DFT results

wurtzite-derived Mg2SbN3 (Cmc21) by Boltzmann equation in r2SCAN → lattice thermal conductivity (κ_xx + κ_yy + κ_zz)/3 at 300 K (r2SCAN, BTE) 41.67 W/m-K, lowest principal lattice thermal conductivity at 300 K from the phonon Boltzmann equation with r2SCAN force constants 38.33 W/m-K, ratio of κ_L in the most conductive direction to that in the least conductive at 300 K (Boltzmann transport, r²SCAN) 1.25, mean phonon Γ/ω at 300 K (r2SCAN BTE) 0.48 %, ratio of coherence conductivity κ_c to total lattice thermal conductivity κ_L at 300 K (BTE with the r2SCAN functional) 0.36 %
Ag-Au compound Ag3Au4 (Immm) by the bands' velocities (r2SCAN, with PBEsol's spin-orbit correction) → bare plasma frequency from the r2SCAN functional, after any correction for spin-orbit effects 7.79 eV
hafnium platinum germanide HfPtGe (Pnma) by DFT-r2SCAN → magnetic moment 0.00 μ_B/atom
NaGdTi2O6 (Pmn21) by r2SCAN+U, with HSE06's ε∞ → highest zone-centre vibrational frequency including the LO shift 817 cm^-1, largest principal refractive index 2.29
A15 Mo3Pt(210) by DFT-r2SCAN → surface formation energy 2.88 J/m2
hafnium indium carbide HfIn4C4 (P-3m1) by r2SCAN with spin-orbit coupling → signed inversion gap at the r2SCAN level (positive if normal, negative if inverted) -0.08 eV
zinc platinum oxide ZnPt3O6 (Cmmm) by r2SCAN+U → shear modulus 68 GPa, E 186 GPa
CdAlSbTe (R3m) by r2SCAN+rVV10 → theoretical lowest direct bandgap 1.50 eV
scandium nitride Sc5N4 (I4/m), spin-orbit: if heavy by DFT-r2SCAN → electrical resistivity due to phonon scattering at 300 K in the direction of highest conductivity (r²SCAN plus any spin-orbit coupling correction) 21.54 uOhm cm, r2SCAN electrical resistivity anisotropy ratio (max/min, including any SOC correction) 1.04, ρ_ph(77 K) from Ziman's formula (r2SCAN, with any SOC correction) 0.70 uOhm cm, (1/ρ)(dρ/dT) of the phonon-limited resistivity at 300 K in r2SCAN with any SOC correction 0.511 % per K, Drude relaxation time at 300 K (r2SCAN, with any spin-orbit correction) 25.1 fs, bare plasma frequency from the r2SCAN functional, after any correction for spin-orbit effects 2.97 eV
Mg2Ga2Te2S3 (P-3m1) by r2SCAN+rVV10 → shear modulus 23 GPa, E 57 GPa
Ta2Ru3Pd3 (Pmmm) by PBEsol with the coupling to phonons, with spin-orbit coupling → Sommerfeld constant γ calculated with spin-orbit interaction 15.20 mJ/(mol K²)
lithium nickel niobium oxide LiNiNbO4 (P4322) by r2SCAN+U (remark: without scattering by spins) → a-axis lattice thermal conductivity κ_lat at 300 K (r2SCAN+U, phonon BTE) 4.84 W/m-K, lattice thermal conductivity along the b axis at 300 K (BTE, r2SCAN+U) 4.84 W/m-K, lattice thermal conductivity along the c axis at 300 K (BTE, r2SCAN+U) 5.10 W/m-K, phonon thermal conductivity κ_ph in the direction where it is highest, from the Boltzmann equation with r2SCAN+U at 300 K 5.10 W/m-K, orientation-averaged κ_ph at 300 K with all elements monoisotopic (Boltzmann transport, r2SCAN with a Hubbard U correction) 4.95 W/m-K
BaCu (P63/mmc) by r2SCAN+rVV10 → magnetic moment 0.00 μ_B/atom
scandium platinum phosphide ScPtP (Pnma) by DFT-r2SCAN → mean absorption cross section per unit volume of a small sphere in water at wavelengths from 400 to 700 nm 10.0 μm² per μm³
La-Sc-In compound La3ScIn4 (P4/mmm) by DFT-r2SCAN → formation enthalpy -0.60 eV per atom
copper magnesium indium selenide CuMg2InSe4 (Pmn21) by MPB, on r2SCAN with the gap of HSE06 → minimum pitch between two waveguides at 1310 nm 1475 nm
thulium cobalt telluride Tm6CoTe2 (P-62m) by DFT-r2SCAN → atomic volume 25.2 Å3/atom
hexagonal yttria (P-3m1), temperature: 300 by DFT-r2SCAN → lattice thermal conductivity along the most conductive direction at 300 K (BTE, r2SCAN) 5.83 W/m-K, Tr(κ_L)/3 of the isotopically pure material at 300 K (BTE, r2SCAN functional) 5.79 W/m-K, four-phonon (4ph) share of scattering among the phonons responsible for heat transport at 300 K from the Peierls–Boltzmann equation in r2SCAN 11.6 %, Λ at κ_cum/κ_L = 0.5 (r2SCAN phonon BTE, 300 K) 11.3 nm, κ_ph,a (300 K, r2SCAN BTE) 5.83 W/m-K, lattice contribution to the thermal conductivity along b at 300 K (Boltzmann transport, r2SCAN meta-GGA) 5.83 W/m-K [experimental value: Y2O3 (Ia-3): thermal conductivity = 13.5 W/(m K) (approximate value)]
iron oxide Fe9O10 (P-1) by r2SCAN+U → lowest optical phonon frequency ω_opt(Γ) 119 cm^-1
Sc-Ni-Sn compound ScNiSn (P-62m) by DFT-r2SCAN → bulk elastic modulus 115 GPa
Mn-Os compound MnOs (Pm-3m), (211) surface by DFT-r2SCAN → surface formation energy 3.04 J/m2
Pd6Ag2P (Fm-3m), (111) surface by DFT-r2SCAN → surface formation energy 1.35 J/m2
RhSbS (P213) by HSE06+D3 → formation enthalpy -0.87 eV per atom
neodymium copper telluride NdCuTe2 (P21/c) by DFT-r2SCAN → bulk elastic modulus 53 GPa